the ordered Mg2IrGe0.5Si0.5(11-20) surface (space group P-6m2, hexagonal) (8.4-Å-thick slab) was studied in r²SCAN, where its density of states N(E) averaged over approximately E_F ± 0.2 eV equals 0.347 states/eV per atom.

Within HSE06, the Ga4Sr3(010) surface (space group Immm, orthorhombic) (9.4-Å-thick slab) is found to have a calculated band gap of 0.00 eV.

Within PBEsol, a substitutional Ag impurity at the In site in HfInPd2 (space group P4/mmm, tetragonal) (+1.6% biaxial strain in the (001) plane (indexed on the ordered cell), 25% Ag doping) is found to have a lattice parameter a of 3.401 Å, a c-axis lattice parameter of 6.085 Å, a mean distance between the dopant and its 14 nearest neighbours of 3.063 Å and a relative variation of the volume per atom of -2.027 %.

A substitutional Bi impurity at the As site (3-fold site) in As4Ca3Cu2Mn2 (space group P-3m1, trigonal) (site fraction 1/12) was studied in LDA, where its density of states N(E) averaged over approximately E_F ± 0.4 eV equals 0.270 states/eV per atom, its total magnetic moment per cell equals 0.028 μ_B and its maximum atom-resolved spin moment equals 4.206 μ_B.

Within LDA, the CdCl2F2Rb2(100) surface (space group I4/mmm, tetragonal) (11.4-Å-thick slab) (remark: doubtful: it includes the strain energy of another functional's geometry) is found to have a surface energy of 0.43 J/m^2.

Within PBEsol, a neutral Si vacancy in K2Mg2Si2O7 (space group P-31m) (39-atom cell) is found to have a total magnetic moment per cell of 4 μ_B and a maximum atom-resolved spin moment of 0.837 μ_B.

A substitutional Sc impurity at the Ta site in D022 Pd3Ta (space group I4/mmm, tetragonal) (11.1% Sc doping) was studied in r²SCAN, where its lattice parameter a equals 3.905 Å, its c-axis lattice parameter equals 7.996 Å, its mean distance between the dopant and its 12 nearest neighbours equals 2.820 Å and its relative variation of the volume per atom equals 0.417 %.

A neutral Ir-on-Ni antisite defect (next to 4 Co, 4 Ir and 4 Ni) in Co3IrMoNi3 (space group P-4m2, tetragonal) (32-atom cell, chemical potentials of the pure elements) was studied in PBEsol, where its E_form equals -0.01 eV.

Within rev-vdW-DF2, ordered HfSe0.25S0.75Te (space group Cm, monoclinic) is found to have an energy relative to the composition-weighted average of HfSTe and HfSeTe in their P2/m forms of 1.259 meV/atom.

Within revTPSS, Au2Ba2OSr2 (space group I4/mmm, tetragonal) is found to have a calculated band gap of 0.00 eV.

the AgAl6(11-20) surface (space group R-3m, rhombohedral) (5.7-Å-thick slab) was studied in HSE06 (remark: doubtful), where its density of states N(E) averaged over approximately E_F ± 0.2 eV equals 0.376 states/eV per atom.

B2Ba2O6Sr (space group C2/m, monoclinic) was studied in HISS+SOC, where its calculated minimum direct band gap equals 6.092 eV.